YAlCO (P63mc) by MACE-MPA-0 (machine-learned potential) → formation enthalpy -1.73 eV/atom
AgTl₂AsSe₄ (P1) by HSE12s → calculated widest DOS gap near the Fermi level E_F 1.508 eV, calculated E_LUMO − E_HOMO 1.508 eV
KCaBr₃(0001) (R3̄), 14.3 Å film by HSE12 → VBM depth below vacuum 8.56 eV
CrAsTe (P2₁3) by GGA-PBEsol → largest single-site spin moment (m_max) 2.873 μB, ν_VRH 0.249, polycrystalline P-wave velocity 4.816 km/s, transverse wave speed c_T in a polycrystalline solid 2.783 km/s, Debye temperature derived from elastic moduli 335.7 K
PdNiIn₄ (Fmmm), point defect Pb(In), 1 in 16 by MS-B86bl (remark: doubtful: it includes the strain energy of another functional's geometry) → ΔE_sub 0.47 eV
Heusler TmPd₂Sn by GGA-PBEsol → total magnetic moment per atom 0.36 Bohr magnetons per atom
MgScAu₂Si₂ (P6̄m2) by PET-OMat-S (machine-learned potential) → C44 31.17 GPa, ν_VRH 0.320, polycrystalline P-wave velocity 4.302 km/s, transverse wave speed c_T in a polycrystalline solid 2.213 km/s, Debye temperature derived from elastic moduli 282.6 K
Ta₄Pd (Fmmm) by PET-OMat-S (machine-learned potential) → formation enthalpy -0.14 eV/atom
ZnHgV₂O₇ (C2) by HSE → calculated band-gap energy 3.44 eV
KHS(110) (Pmc2₁), 4.1 Å film by GGA-PBEsol → E_surf 0.06 J m-2
Ga₂Al₂NP₃ (P1), point defect V(Ga)⁰ (next to 4 P), 32-atom cell, from the pure elements by r²SCAN → formation energy 4.26 eV
Pt₂Se₃ (C2/m) by r²SCAN+rVV10 → electronic DOS in a window of about ±0.4 eV centered on the Fermi energy 0.270 states/eV per atom
RbMnP (P4/nmm), neutral Mn vacancy, 24-atom cell by PBEsol+DMFT → maximum PM-phase persistent d-shell moment 2.746 μB, largest instantaneous d-shell magnetic moment 3.084 μB
LiAgAl₂S₄ (I4̄), point defect V(Al)⁰ (site 2 of 2), 32-atom cell by HSE (remark: doubtful: a missing or small moment may come from starting with too little spin, or none) → calculated widest DOS gap near the Fermi level E_F 3.551 eV, calculated E_LUMO − E_HOMO 0.000 eV
Zr₃Se₂ (I4/mmm), point defect C(Se), 10% C by GGA-PBEsol → electronic DOS in a window of about ±0.4 eV centered on the Fermi energy 0.639 states/eV per atom
MoSeTe, point defect As(Te) in a sheet, 1 in 12 by HSE → calculated widest DOS gap near the Fermi level E_F 1.523 eV, calculated E_LUMO − E_HOMO 0.000 eV